Computed values

formula; symmetry; theory; remark; result
rhombohedral NaTmSe2; R-3m; DFT (PBEsol); -; formation energy per atom -1.5 eV atom⁻¹
hexagonal LuIrAl; P-62m; DFT (r2SCAN); without LO-TO splitting; highest Γ-point phonon frequency 334 cm⁻¹